| Formula | Space group | Case | Method | Remark | Result |
|---|---|---|---|---|---|
| bare rutile TiO2(110) | - | ordered monolayer of the carboxylic acid C12H25NO2 (R-COOH → RCOO* + H*, R = 11-aminoundecyl, H* on a surface anion), 5.23 molecules per nm², 2 per cell | BEEF-vdW on rev-vdW-DF2 geometries | this kind of calculation missed its lab check; sensitive to the slab's thickness; such changes were mostly too negative; not every molecule is bonded to the surface; protons moved, so the layer isn't quite the equation's product | work function change upon coating (vacuum level shift, no band bending) -2.05 eV |
| ordered Hf0.5Zr0.5O2 | Pc | defect pair of La on the Zr site and N on the O site, polar orthorhombic phase, Hf and Zr in alternate (001) planes, charge +1, spin 1/2, on the O site with 2 Hf and 2 Zr at a mean 2.19 Å, about C1 symmetry, nucleus: O with 2 Zr at 2.01 to 2.24 Å and 1 Hf at 2.10 Å, 2.63 Å from the atom with the most spin | HSE06 | - | smallest-magnitude principal value of the ¹⁷O hyperfine tensor -1.50 MHz; intermediate-magnitude principal value of the ¹⁷O hyperfine tensor -1.68 MHz; oxygen-17 hyperfine interaction tensor eigenvalue farthest from zero -14.4 MHz; core-polarisation term of the isotropic ¹⁷O HFCC 3.28 MHz |
| gaseous Sb(SiH3)2 | - | name: bis(silyl)antimony | binary-encounter-Bethe (BEB) theory on G0W0 levels//ωB97X-D3(BJ) | not checked against measurements | peak position of the electron-impact ionization cross section 53 eV |
| layered hexagonal (held flat) AlN with Mg on 12.5% of the cation sites and W on 4.17% of the cation sites | - | stress-free, one quasi-random Al40Mg6W2N48 cell | r2SCAN+rVV10 | not checked against measurements | unit-cell edge length a 3.331 Å; c-axis lattice parameter 4.191 Å |
| bare rutile GeO2(110) | - | ordered monolayer of the carboxylic acid C11H5F17O2 (R-COOH → RCOO* + H*, R = 1H,1H,2H,2H-perfluorodecyl, H* on a surface anion), 2.8 molecules per nm², 1 per cell | r2SCAN+rVV10 on rev-vdW-DF2 geometries | not checked against measurements; sensitive to the slab's thickness | ΔE_rxn per molecule (vs uncoated surface + gas, negative if favourable) -3.30 eV |
| IrAl | Pm-3m | vacancy-assisted Fe migration, on the Ir sublattice, in a pair with one Ir vacancy | optB86b-vdW on r2SCAN geometries | - | magnetic moment of Fe at the transition state 0 Bohr magnetons |
| H2* on Al/Co-terminated CoAl(110) precovered with 14.3 Al*/nm² | - | simulation cell of 0.91 nm² in the surface plane | rev-vdW-DF2 | this method missed its lab check on clean surfaces; an adsorbed state may be short-lived; it may split as it lands | coverage-induced change in adsorption energy from the clean surface (positive if weaker) -0.02 eV |
| breaking of the Ti-O bond in a cluster model of TiO2, Ti(OH)3-OTi(OH)3, on reaction with F⁻ in the aqueous phase | - | 1 M etchant, 6 more waters treated explicitly, bond from the metal to the incoming group forms first | ωB97M-V/C-PCM//B3LYP-D4 | this method missed its lab check; the change with temperature is unreliable; the metal has fewer neighbors than in many solids, so may react far more easily than its film; the metal may hold too few waters; ωB97M-V's barriers on metals are below measured ones; forms with a further bridge, which can be much lower, were left out | decadic logarithm of the Eyring–Polanyi rate per bond in s⁻¹ at 80 °C with etchant at 1 mol dm⁻³ 7.3 |
| hydroxylated (111) surface of bixbyite-type In2O3 with a bridging OH coverage of 3.4 nm⁻² | - | surface O atom (bonded to H and 3 In; 0.8 Å below the adsorbate-free surface's top heavy atom) beside reacted acetic acid (split into C2H3O2 (on In) and H (on O)), surface coverage 0.56 nm⁻² | HSE06 ΔSCF on r2SCAN+rVV10 geometries | other products may be lower | O 1s BE (vs. E_vac of the adsorbate-free surface, one-point calibration to experiment) 536.55 eV; O 1s binding energy shift relative to the substrate peak 2.72 eV |
| MoSi2 | I4/mmm | Pd on the Si site | r2SCAN | not checked against measurements; may not be converged with the cell's size | dissolution energy of Pd with elemental bulk Pd and Si as reference states 2.31 eV |
| gaseous Ni(iPr-dad)2 | - | iPr-dad: 1,4-diisopropyl-1,4-diazabutadiene | ωB97M-V//PBE0-D3(BJ) | spin-contaminated | energy of the quintet relative to the broken-symmetry singlet 48.2 kJ/mol |
| a-InGaZnO (In:Ga:Zn = 1:4:1) | - | Ga atom (bonded to 4 O; 3.04 Å from the defect) at interstitial H (charge -1; as a hydroxyl; nearest metals Ga at 2.4 Å, Ga at 2.5 Å, Ga at 2.6 Å, Ga at 3.0 Å and In at 3.1 Å) | LAK on r2SCAN geometries | such values missed their lab check; a learned potential made the glass; metals trap two of the electrons, and in HSE06 such forms are almost never as stable as charge +1 | ⁷¹Ga quadrupolar coupling constant C_Q -32.0 MHz |